| Formula | Symmetry | Theory | Result |
|---|---|---|---|
| orthorhombic Sc₆Co₂Sn | Immm, orthorhombic | DFT-r2SCAN | average Bader volume per Sc atom 14.8 Å^3; average Bader volume per Co atom 26.5 Å^3; average Bader volume per Sn atom 40.0 Å^3 |
| tetragonal Nb₂VCo₉ | P4/mmm, tetragonal | DFT-r2SCAN | average Bader volume per Nb atom 12.0 Å^3; average Bader volume per V atom 9.0 Å^3; average Bader volume per Co atom 11.7 Å^3 |
| orthorhombic La₃Pd₄Al₄ | Immm, orthorhombic | DFT-r2SCAN | average Bader volume per La atom 21.7 Å^3; average Bader volume per Pd atom 28.6 Å^3; average Bader volume per Al atom 12.0 Å^3 |
| orthorhombic CaAg₇F₁₂ | Immm, orthorhombic | DFT-r2SCAN | average Bader volume per Ag atom 18.8 Å^3; average Bader volume per Ca atom 12.0 Å^3; average Bader volume per F atom 13.5 Å^3 |
| tetragonal EuPd₂Sb₂ | P4/nmm, tetragonal | DFT-r2SCAN | average Bader volume per Eu atom 21.1 Å^3; average Bader volume per Pd atom 21.7 Å^3; average Bader volume per Sb atom 25.1 Å^3 |
| monoclinic Hf₂Zr₂Co₂In₅ | P2/m, monoclinic | DFT-r2SCAN | average Bader volume per Hf atom 15.6 Å^3; average Bader volume per Zr atom 16.0 Å^3; average Bader volume per Co atom 16.9 Å^3; average Bader volume per In atom 24.8 Å^3 |
| monoclinic Y₄Ir₂In₅ | P2/m, monoclinic | DFT-r2SCAN | average Bader volume per Y atom 16.2 Å^3; average Bader volume per Ir atom 26.4 Å^3; average Bader volume per In atom 29.9 Å^3 |
| C10H8CdCl2N2 | Pban | r2SCAN+rVV10 | average Bader volume per N atom 13.6 Å^3; average Bader volume per H atom 6.1 Å^3; average Bader volume per Cd atom 15.3 Å^3; average Bader volume per C atom 10.7 Å^3; average Bader volume per Cl atom 30.6 Å^3 |
| ottemannite Sn₂S₃ | - | r2SCAN+rVV10 | average Bader volume per Sn atom 19.5 Å^3; average Bader volume per S atom 26.6 Å^3 |
| HfNi3 | R-3m | DFT-r2SCAN | average Bader volume per Hf atom 12.1 Å^3; average Bader volume per Ni atom 12.7 Å^3 |
| rhombohedral CsOsCl₆ | R-3m, rhombohedral | r2SCAN+rVV10 | average Bader volume per Cs atom 35.0 Å^3; average Bader volume per Os atom 12.9 Å^3; average Bader volume per Cl atom 29.8 Å^3 |
| orthorhombic Y₂Ag₂Si₃ | Cmcm, orthorhombic | DFT-r2SCAN | average Bader volume per Y atom 15.9 Å^3; average Bader volume per Ag atom 19.4 Å^3; average Bader volume per Si atom 21.2 Å^3 |
| tetragonal TaCuZn | I4mm, tetragonal | DFT-r2SCAN | average Bader volume per Ta atom 15.9 Å^3; average Bader volume per Cu atom 13.5 Å^3; average Bader volume per Zn atom 13.5 Å^3 |
| LaBiS3 | P21/m | r2SCAN+rVV10 | average Bader volume per La atom 20.7 Å^3; average Bader volume per Bi atom 21.8 Å^3; average Bader volume per S atom 27.1 Å^3 |
| orthorhombic Sr₂Pt₅Si₄ | Fmmm, orthorhombic | DFT-r2SCAN | average Bader volume per Sr atom 18.2 Å^3; average Bader volume per Pt atom 23.5 Å^3; average Bader volume per Si atom 13.7 Å^3 |
| CaAg2In3 | Immm | DFT-r2SCAN | average Bader volume per Ca atom 14.7 Å^3; average Bader volume per Ag atom 24.6 Å^3; average Bader volume per In atom 25.9 Å^3 |
| BaCa2Al9 | R-3m | DFT-r2SCAN | average Bader volume per Ba atom 25.5 Å^3; average Bader volume per Ca atom 14.8 Å^3; average Bader volume per Al atom 22.3 Å^3 |
| MnPt2Zn2 | Cmmm | DFT-r2SCAN | average Bader volume per Mn atom 10.7 Å^3; average Bader volume per Pt atom 19.5 Å^3; average Bader volume per Zn atom 11.2 Å^3 |
| tetragonal Fe₂IrO₆ | P4₂/mnm, tetragonal | r2SCAN+U | average Bader volume per Fe atom 7.4 Å^3; average Bader volume per Ir atom 10.7 Å^3; average Bader volume per O atom 11.4 Å^3 |
| orthorhombic CsTl₃Po₂ | Immm, orthorhombic | r2SCAN+rVV10 | average Bader volume per Cs atom 39.4 Å^3; average Bader volume per Tl atom 35.7 Å^3; average Bader volume per Po atom 49.1 Å^3 |
| orthorhombic NdTiO₃ | Pnma, orthorhombic | r2SCAN+U | average Bader volume per Nd atom 15.9 Å^3; average Bader volume per Ti atom 7.8 Å^3; average Bader volume per O atom 12.7 Å^3 |
| NaCaHCl2 | P4/nmm | DFT-r2SCAN | average Bader volume per Na atom 8.7 Å^3; average Bader volume per Ca atom 13.5 Å^3; average Bader volume per H atom 10.2 Å^3; average Bader volume per Cl atom 31.5 Å^3 |
| orthorhombic SrSmCuTe₃ | Cmcm, orthorhombic | r2SCAN+rVV10 | average Bader volume per Sr atom 20.6 Å^3; average Bader volume per Sm atom 19.3 Å^3; average Bader volume per Cu atom 16.4 Å^3; average Bader volume per Te atom 41.4 Å^3 |
| Ca6Pt5Ag | Cmmm | DFT-r2SCAN | average Bader volume per Ca atom 12.8 Å^3; average Bader volume per Pt atom 30.6 Å^3; average Bader volume per Ag atom 26.5 Å^3 |